{"compound": "GaMe3 adsorbed on AlN(10-10), with one OH on each top Al and one H on each top N", "system": "coverage 1.08 per nm², intact", "method": "r2SCAN+rVV10", "remark": "not checked against measurements; the surface is metastable, as it has a lower form", "adsorption energy (negative if bound) [eV]": -0.97}
{"compound": "RhCl3 on C2H5/Rh(111) at a precoverage of 5.0 C2H5/nm²", "system": "in-plane cell area 1.01 nm²", "method": "rev-vdW-DF2", "remark": "this method missed its lab check on clean surfaces; an adsorbed state may be short-lived; it may split as it lands", "adsorption energy (negative if bound) [eV]": -3.81, "change in adsorption energy from the clean surface (positive if weaker) [eV]": 1.11}
{"compound": "Zn(C2H5)2 on N(CH3)2/Mo(110) at a precoverage of 3.6 N(CH3)2/nm²", "system": "in-plane cell area 1.12 nm²", "method": "rev-vdW-DF2", "remark": "this method missed its lab check on clean surfaces; the layer rearranges into a higher form than its reference, and a lower one may exist; an adsorbed state may be short-lived", "adsorption energy (negative if bound) [eV]": -0.48}
{"compound": "RhF6/RhSi(011) (MnP-type, b < a < c setting, Si-terminated) with 7.6 Cl/nm² preadsorbed", "system": "in-plane cell area 1.58 nm²", "method": "optB88-vdW//rev-vdW-DF2", "remark": "the same calculation in rev-vdW-DF2 missed its lab check on clean surfaces; the layer rearranges into a higher form than its reference, and a lower one may exist; an adsorbed state may be short-lived; it may split as it lands", "adsorption energy (negative if bound) [eV]": -4.66, "change in adsorption energy from the clean surface (positive if weaker) [eV]": 1.93}
{"compound": "SiCl2 on Si-terminated HfSi(210) (b < c < a setting)", "method": "rev-vdW-DF2", "remark": "this method missed its lab check", "adsorption energy (negative if bound) [eV]": -2.66, "formation energy (against HCl(g), SiH4(g) and H2(g)) [eV]": -2.86}
{"compound": "aniline adsorbed on a free monolayer of MoSe2", "system": "intact molecule, surface coverage 0.66 nm^-2", "method": "ωB97M-V//r2SCAN+rVV10", "remark": "not checked against measurements", "adsorption energy (negative if bound) [eV]": -0.74}
{"compound": "acetic acid adsorbed on bare Ge(111), with adatoms and rest atoms (2×2)", "system": "intact molecule, surface coverage 0.60 nm^-2", "method": "HSE06-D3//r2SCAN+rVV10", "remark": "the same calculation in r2SCAN+rVV10 missed its lab check; at best metastable, as a reacted form is lower in r2SCAN+rVV10", "adsorption energy (negative if bound) [eV]": -0.51}
{"compound": "Ru(chd)(CO)3 adsorbed on Al-terminated RuAl(100) precovered with 1.2 chd per nm²", "system": "1.61 nm² cell, chd: 1,3-cyclohexadiene", "method": "r2SCAN+rVV10//rev-vdW-DF2", "remark": "the same calculation in rev-vdW-DF2 missed its lab check on clean surfaces", "adsorption energy (negative if bound) [eV]": -1.33, "change in adsorption energy from the clean surface (positive if weaker) [eV]": -0.16}
{"compound": "Si3H8 on Ni/Si-terminated NiSi(111) with 2.6 preadsorbed PF3 per nm²", "system": "in-plane cell area 1.16 nm²", "method": "rev-vdW-DF2", "remark": "this method missed its lab check on clean surfaces; an adsorbed state may be short-lived", "adsorption energy (negative if bound) [eV]": -0.49, "change in adsorption energy from the clean surface (positive if weaker) [eV]": 0.11}
{"compound": "GaMe3 adsorbed on bare β-Si3N4(10-10)", "system": "intact molecule, surface coverage 0.76 nm^-2", "method": "RPBE-D3//r2SCAN+rVV10", "remark": "not checked against measurements; partly dissociated, with a bond stretched by over 18%; at best metastable, as a reacted form is lower in r2SCAN+rVV10", "adsorption energy (negative if bound) [eV]": -1.36}
{"compound": "CH3OH adsorbed on Ru(0001) precovered with 1.9 chd per nm²", "system": "1.59 nm² cell, chd: 1,3-cyclohexadiene", "method": "optB88-vdW//rev-vdW-DF2", "remark": "the same calculation in rev-vdW-DF2 missed its lab check on clean surfaces", "adsorption energy (negative if bound) [eV]": -0.75}
{"compound": "NH2 on GaN(0001) with 75% of the top-layer Ga atoms bonded to H", "system": "intact molecule, surface coverage 0.95 nm^-2", "method": "ωB97M-V//r2SCAN+rVV10", "remark": "not checked against measurements; the slab has an unscreened polarization field; at best metastable, as a reacted form is lower in r2SCAN+rVV10", "adsorption energy (negative if bound) [eV]": -1.66}
{"compound": "SiH2I2 on Si/Ti-terminated Ti5Si3(0001)", "method": "optB88-vdW//rev-vdW-DF2", "remark": "the same calculation in rev-vdW-DF2 missed its lab check; the program warned about an electronic state; an adsorbate has partly split; some starts fell apart, so it may be short-lived", "adsorption energy (negative if bound) [eV]": -3.12, "formation energy (against HI(g), SiH4(g) and H2(g)) [eV]": -4.48}
{"compound": "CH3 adsorbed on Si-terminated PtSi(011) (axes b < a < c) precovered with 3.8 CH2CHCH2 per nm²", "system": "in-plane cell area 1.58 nm²", "method": "r2SCAN+rVV10//rev-vdW-DF2", "remark": "the same calculation in rev-vdW-DF2 missed its lab check on clean surfaces", "adsorption energy (negative if bound) [eV]": -2.47, "change in adsorption energy from the clean surface (positive if weaker) [eV]": 0.61}
{"compound": "AlI adsorbed on the F-precovered (13.8 nm⁻²), Al/Rh-terminated RhAl(110) surface", "system": "in-plane cell area 1.01 nm²", "method": "r2SCAN+rVV10//rev-vdW-DF2", "remark": "the same calculation in rev-vdW-DF2 missed its lab check on clean surfaces; the surface itself rearranges; the layer rearranges into a lower form than its reference; an adsorbed state may be short-lived; may include a further rebuilding of the surface; the layer is metastable", "adsorption energy (negative if bound) [eV]": -4.99, "change in adsorption energy from the clean surface (positive if weaker) [eV]": -1.37}
{"compound": "MeOH adsorbed on graphite(0001)", "system": "coverage 0.77 per nm², intact", "method": "rev-vdW-DF2//r2SCAN+rVV10", "adsorption energy (negative if bound) [eV]": -0.21}